Si–O bond cleavage in Si(OH)$_3$-OSn(OH)$_3$ (tin silicate cluster model) by OH⁻ in aqueous solution, 3 additional explicit H₂O, etchant at 1 mol L⁻¹, associative reaction path
functional: r2SCAN-D4/SMD//B3LYP-D4
remark: this method missed its lab check; the change with temperature is unreliable; the metal has fewer neighbors than in many solids, so may react far more easily than its film; the metal may hold too few waters; forms with a further bridge, which can be much lower, were left out
log10 of the Eyring rate per bond in s⁻¹ (80 °C, 1 mol/L of etchant): 2.2

PZT 50/50 (space group R3m, #160), substitutional Ag impurity at the Ti site
functional: HSE06 hybrid DFT
distance from the Ag atom to its nearest neighbour, O (charge 0): 1.99 Å
displacement of the Ag atom from the lattice site (charge 0): 0.15 Å
distance from the Ag atom to its nearest neighbour, O (charge -1): 2.11 Å
displacement of the Ag atom from the lattice site (charge -1): 0.11 Å
distance from the Ag atom to its nearest neighbour, O (charge -2): 2.11 Å
displacement of the Ag atom from the lattice site (charge -2): 0.05 Å

uncovered (110) face of molybdenum, band of the skeletal bend at N bonded to two C and two Mo (mixed with the rock of CH3 bonded to N; symmetric Mo-N stretch of N bonded to two C and two Mo; one mode per cell) at the reacting site before the step NMe2* → MeN=CH2* + H* (earlier: NMe2 is adsorbed alone), slab model with a cell area of 1.1 nm²
functional: GGA-PBEsol
remark: such values missed their lab check in r2SCAN+rVV10
harmonic wavenumber: 497 cm-1

hydrogen interstitial near the heterointerface of an amorphous ZrO$_2$ film on amorphous Al$_2$O$_3$, distance to interface 2 = 0.3 Å, in a-Al$_2$O$_3$, CN(O) = 1 at q = +1, CN(Zr) = 2 at q = -1
functional: r2SCAN meta-GGA
remark: one site in one model; a metastable level in HSE06; the H stays a proton, with its electrons on the stack's own atoms; the same calculation in HSE06 missed its lab check
transition level above valence band of amorphous ZrO2 (0/-1): 1.28 eV